Calculated properties

GaAl3PAs3 in R3m, (11-20) surface, 6.0 Å film
functional: PBE
E_vac − E_CBM: 4.97 eV

YSeH in P-6m2, No. 187, (11-20) surface plane, 7.6 Å slab
functional: HSE06@PBE
E_vac − E_CBM: 2.88 eV